First-principles data

t-phase (P42/nmc) ZrO2 with La and Y dopants on 6.25% and 6.25% of the cation sites and compensating vacancies on 3.12% of the O sublattice, 0 GPa, Zr28La2Y2O62 quasirandom supercell, single configuration by r2SCAN+rVV10 -> mean atomic charge of La from Bader analysis 2.15 e, mean atomic charge of Zr from Bader analysis 2.69 e, mean atomic charge of Y from Bader analysis 2.26 e, mean atomic charge of O from Bader analysis -1.36 e